Simulation summary

Task: estimate the LDA result for ordered Ga0.5Al0.5As (Pmc21, #26) (remark: doubtful: it includes the strain energy of another functional's geometry).
Answer: ΔEf -0.40 eV/atom

Task: estimate the r²SCAN result for Ge2Zn3As2O2 (I4/mmm, #139).
Answer: ΔEf -0.33 eV/atom

Q: What does r²SCAN give for NbFeSr2O6 (P4/mmm, #123)?
A: The ΔEf is -2.87 eV/atom.

Q: What does revPBE give for Cs2TlMnH6 (Fm-3m) (remark: doubtful: it includes the strain energy of another functional's geometry)?
A: The ΔEf is 0.06 eV/atom.